First-principles data

DFT-LDA gives AgBi2F8 (C2/m) a computed energy gap of 0.0 eV.